Calculated properties

orthorhombic GdTiO3 was studied in DFT (r2SCAN), where its D(E) averaged from about 0.4 eV below to about 0.4 eV above E_F equals 0.388 states/eV per atom, its spin polarization around the Fermi energy equals 28.48 % and its largest on-site spin moment equals 6.792 Bohr magnetons.